Calculated properties

According to r2SCAN, ZnCd4S2Te3 in R3m has a lattice constant a of 4.377 Å, a lattice constant c of 53.80 Å, a density of 5.369 g/cm³ and a mean distance to the nearest neighbour of 2.598 Å.